{"formula": "Ni6AuZn2", "sg": "C2/m", "xc": "r²SCAN", "Fermi-level density of states [per eV per atom]": 0.93}
{"formula": "NaPaP2", "sg": "R-3m", "xc": "r²SCAN", "volume per atom [Å³/atom]": 24}
{"formula": "Zr2TiNb", "sg": "Fm-3m", "xc": "r²SCAN", "number of electrons in occupied 4d states per Zr atom": 3.1, "barycentre of the filled part of the Zr 4d band referenced to the Fermi energy [eV]": -1.37, "number of electrons in occupied 3d states per Ti atom": 2.8, "barycentre of the filled part of the Ti 3d band referenced to the Fermi energy [eV]": -1.00, "number of electrons in occupied 4d states per Nb atom": 4.3, "barycentre of the filled part of the Nb 4d band referenced to the Fermi energy [eV]": -1.46}
{"formula": "C17H13AgClN3S", "sg": "P-1", "xc": "r2SCAN+rVV10", "shortest C–H bond length [angstrom]": 1.08, "shortest C–N bond length [angstrom]": 1.29, "nearest-neighbour spacing d(C–C) [angstrom]": 1.35, "shortest C–S bond length [angstrom]": 1.74, "shortest Ag–C bond length [angstrom]": 2.07, "shortest Ag–Cl bond length [angstrom]": 2.39}
{"formula": "Cu(NH3)2CO3", "sg": "P2_1/c", "xc": "r2SCAN+U+rVV10", "main component Vzz of the EFG tensor at Cu [×10²¹ V/m²]": -10.8, "Cu quadrupolar asymmetry parameter ηQ": 0.06, "Cu quadrupolar coupling magnitude [MHz]": 57.2, "highest zero-field quadrupole resonance frequency of the Cu nuclei [MHz]": 28.6, "main component Vzz of the EFG tensor at C [×10²¹ V/m²]": 2.87, "C quadrupolar asymmetry parameter ηQ": 0.24}
{"formula": "AgScSe2", "sg": "P-42_1m", "xc": "r²SCAN", "hole effective mass in the ab plane [m₀]": 0.47, "effective mass of holes in the c direction [m₀]": 0.60}
{"formula": "Hf3Zr4Co2", "sg": "C2/m", "xc": "r²SCAN", "ρλ product along the least favorable axis [×10⁻¹⁶ Ω m²]": 32.8}
{"formula": "Na3ScF7", "sg": "Cm", "xc": "r²SCAN", "shortest Sc–F bond length [angstrom]": 2.01, "shortest Na–F bond length [angstrom]": 2.23}
{"formula": "LaRh2As", "sg": "Cmcm", "xc": "r²SCAN", "intraband plasma frequency [eV]": 3.10, "RMS Fermi velocity [×10⁵ m/s]": 4.15, "ρλ [×10⁻¹⁶ Ω m²]": 23.1, "lowest plasma frequency ωp [eV]": 2.44, "largest principal plasma frequency [eV]": 3.94, "figure of merit ρλ along the optimal transport axis [×10⁻¹⁶ Ω m²]": 14.9}
{"formula": "ScHfRu2", "sg": "P4/mmm", "xc": "r²SCAN", "main component Vzz of the EFG tensor at Sc [×10²¹ V/m²]": 0.30, "Sc quadrupolar asymmetry parameter ηQ": 0.00, "Sc quadrupolar coupling magnitude [MHz]": 1.59, "highest zero-field quadrupole resonance frequency of the Sc nuclei [MHz]": 0.341, "main component Vzz of the EFG tensor at Hf [×10²¹ V/m²]": -2.84, "Hf quadrupolar asymmetry parameter ηQ": 0.00}
{"formula": "La4SnTe2Se", "sg": "P2/m", "xc": "r2SCAN+rVV10", "remark": "metallic, and in good metals electrons carry most of the heat", "Pugh's ductility index (B/G)": 1.86, "longitudinal sound velocity [km/s]": 4.00, "transverse speed of sound [km/s]": 2.24, "Debye velocity [km/s]": 2.49, "ΘD [K]": 231, "lower limit of lattice thermal conductivity [W m-1 K-1]": 0.46}
{"formula": "Sc2TiAuN", "sg": "P4/mmm", "xc": "r²SCAN", "number of electrons in occupied 2p states per N atom": 4.2, "barycentre of the filled part of the N 2p band referenced to the Fermi energy [eV]": -4.55}
{"formula": "BaPtSeO6", "sg": "P312", "xc": "r²SCAN", "volume per atom [Å³/atom]": 14}
{"formula": "Sb2I2F11", "sg": "C2", "xc": "r2SCAN+rVV10", "antimony 5s density of states at the Fermi energy per eV per antimony atom": 0.001, "antimony 5p density of states at the Fermi energy per eV per antimony atom": 0.001, "iodine 5p density of states at the Fermi energy per eV per iodine atom": 1.29, "fluorine 2p density of states at the Fermi energy per eV per fluorine atom": 0.006}
{"formula": "C11H14AuCl4NOS", "sg": "P-1", "xc": "r2SCAN+rVV10 shifted to the HSE06 gap", "n(0)": 1.84, "high-frequency dielectric constant ε∞": 3.40, "index of refraction at 589 nm": 1.91, "long-wavelength Δn": 0.407, "birefringence at a wavelength of 589 nm": 0.478, "Abbe coefficient": 15}
{"formula": "RbCaTiBr6", "sg": "C2/c", "xc": "r2SCAN+U+rVV10", "electron DOS effective mass [m₀]": 7.5, "CB effective density of states at 300 K [cm^-3]": 5.2e+20, "energy of the next same-spin conduction band above the lowest conduction band [eV]": 0.00, "energy separation to the opposite-spin conduction band minimum [eV]": 0.67, "effective mass of holes [m₀]": 11, "density of states effective mass of holes [m₀]": 4.8}